Compound  Space group  Case  Functional  Remark  Result
reaction MoH2Cp2* + H* → MoHCp2* + H2* on Mo(110) precovered with 4.6 H per nm²  -  slab cell with a surface area of 1.75 nm²  optB88-vdW//rev-vdW-DF2  the same calculation in rev-vdW-DF2 missed its lab check on clean surfaces' barriers; only an estimate, as no saddle converged  transition-state energy relative to the separately adsorbed reactants 2.27 eV
gaseous SnCl2(AsH3)  -  name: (arsine)dichlorotin  ωB97M-V//ωB97X-D3(BJ)  -  Sn-centred 5p character of the orbital holding the additional electron in the fragmented anion 81 %; Cl-centred 3p character of the orbital holding the additional electron in the fragmented anion 9 %; H-centred 1s character of the orbital holding the additional electron in the fragmented anion 4 %; root-mean-square (RMS) radius of the attached electron's orbital in the fragmented anion 2.2 Å
an interstitial N2 molecule in amorphous In-Zn oxide (In:Zn = 2:1)  -  at a site beside a void where it rests at charge 0 as an N2 molecule, with N bonded to Zn at 2.35 Å, and N bonded to Zn at 2.23 Å, Fermi level at the conduction band minimum, against N2 gas  HSE06  a learned potential made the glass; not checked against measurements; without dispersion; one site in one model  E<sub>f</sub> (q = 0) 1.58 eV
wurtzite AlN  P63mc  In on Al's site, charge 0  r2SCAN  -  N Bader charge (mean of 4 atoms, 2.1 Å from defect centre) -2.18 e; N Bader charge (one atom, 3.1 Å from the defect center) -2.40 e; Al Bader charge (mean of 8 atoms, 3.1 Å from defect centre) 2.40 e; Al Bader charge (mean of 4 atoms, 3.2 Å from defect centre) 2.40 e; Al Bader charge (one atom, 5.0 Å from the defect center) 2.40 e
CF<sub>2</sub>O(ads) → CFO(ads) + F(ads) on the Cu(111) surface  -  -  r2SCAN+rVV10//rev-vdW-DF2  not checked against measurements  reaction energy with each species adsorbed separately -0.75 eV
InGaZnO<sub>4</sub> (amorphous)  -  O atom (neighbours Ga at 1.90 Å (which has 4 O), In at 2.13 Å (5 O), In at 2.14 Å (5 O); 2.67 Å from the defect) at an O vacancy (charge 0; the missing O was bonded to 1 In, 1 Ga and 1 Zn; nearest metals In at 1.8 Å, Zn at 1.9 Å, Ga at 2.3 Å, In at 2.9 Å and In at 3.5 Å), 1 eV broadening applied, energy calibrant: measured ZnO peak  r2SCAN with a full core hole  not checked against measurements; a learned potential made the glass  O K-edge absorption intensity at the top of peak 1 of 3 (as a cross section) 1.40 Mb; oxygen K-edge photoabsorption cross section at peak 2 of 3 0.70 Mb; O K-edge XAS peak height (absolute cross section, 3rd of 3 peaks) 0.51 Mb
pristine Ru(0001)  -  ordered monolayer of the phosphonic acid C6H7O3P (R-PO(OH)2 → RPO3H* + ½ H2, R = phenyl), 2-molecule cell, 4.54 molecules/nm²  BEEF-vdW on rev-vdW-DF2 geometries  this kind of calculation missed its lab check; such changes were mostly too negative  work function difference (coated minus uncoated) -2.58 eV
4H-SiC  -  complex formed by a native C interstitial and a vanadium-on-Si substitution, 4H phase, -1 charge state, C_3v configuration  r2SCAN  -  bond length r(C–C) in the defect center 1.383 Å; net μ<sub>spin</sub> 0 μ_B
O vacancy near the interface of nitrided SiO2 on Si(001)  -  1.2 Å into the amorphous SiO2 from interface 1, total charge 0, reaction: Si-Si + H2 → Si-H + H-Si  r2SCAN+rVV10  one path at one site in one model; not checked against measurements  energy barrier from the initial state to the transition state 2.34 eV; reverse barrier 2.14 eV; energy of reaction (final minus initial state) 0.20 eV
near-interface N vacancy in Al<sub>2</sub>O<sub>3</sub>/Al<sub>0.25</sub>Ga<sub>0.75</sub>N(0001)  -  Al<sub>2</sub>O<sub>3</sub> on Ga-face Al<sub>0.25</sub>Ga<sub>0.75</sub>N(0001), interface 1, 4.0 Å deep in the Al<sub>0.25</sub>Ga<sub>0.75</sub>N, 2 Al + 2 Ga neighbours  HSE06  one site in one model; this method missed its lab check  Fermi-contact term A<sub>iso</sub> for Ga-69, atom of highest spin density, q = 0 1453.5 MHz
Y in place of Zr at the 180° domain wall on (010) in polar orthorhombic (Pca21) ZrO2  -  with the tetragonal pattern kept and the polar layers in register, charge -1, defect at (0, 0, 0) of the non-polar parent's cell, one defect per 54 Å² of wall, wall moving with oxygen staying in its cation tetrahedron  LDA on r2SCAN+rVV10 geometries  not checked against measurements; uncorrected for its images' field, which can attract the wall  energy barrier for the domain wall to step through the defect in the easier direction 0.044 eV; energy barrier for the domain wall to step through the defect in the harder direction 0.233 eV; overall DW propagation barrier across the defect site (easier direction) 0.381 eV; E<sub>a</sub> for domain-wall motion past the defect (overall, hard direction) 0.382 eV
unsupported 8-cation-layer HfO<sub>2</sub> (100) slab cleaved from the tetragonal P42/nmc phase  -  Miller indices referred to a 3.6 × 3.6 × 5.2 Å cell, 3 HF adsorbed per 37 Å² surface cell on each side  r2SCAN+rVV10  the same calculation in HSE06 missed its lab check; it may have no barrier to the lower form; sensitive to the arrangement of H; only metastable; the k-mesh can miss a band edge  IP (bulk VBM, average of both sides) 7.82 eV
the reaction Ir(EtCp)(cod)* → Ir(cod)* + (EtCp)* on Ir(111) precovered with 1.2 (EtCp) per nm²  -  1.61 nm² cell, cod: 1,5-cyclooctadiene  rev-vdW-DF2  this method missed its lab check on clean surfaces' barriers; the barrier may be too high, as the path starts above the reactants' lowest state; any barrier to entering the layer is left out; the saddle is mainly another motion than the bond's breaking  transition-state energy referenced to the vapor-phase reactant -0.01 eV
association complex formed by MoBr<sub>4</sub> and Al(CH<sub>3</sub>)<sub>2</sub>Cl in the gas phase before they exchange ligands to yield MoBr<sub>3</sub>Cl and Al(CH<sub>3</sub>)<sub>2</sub>Br  -  spin multiplicity 3  r2SCAN-D4//ωB97X-D3(BJ)  not checked against measurements  enthalpy at 298 K with respect to the infinitely separated reactants -26.6 kJ mol⁻¹
gas-phase reaction Nb(NtBu)Et3 → Nb(NtBu)Et2 + Et  -  -  PBE0-D3(BJ)  not checked against measurements  bond-breaking enthalpy at 298 K 264.4 kJ mol⁻¹; ΔS<sub>rxn</sub> at 298 K and 1 bar 178 J/(mol K)
gas-phase dissociative ionization e⁻ + AlH2(NEt2) → AlH(NEt2)⁺ + H + 2 e⁻  -  -  PBE0-D3(BJ)//ωB97X-D3(BJ)  not checked against measurements  thermochemical reaction threshold ΔE(0 K) 9.53 eV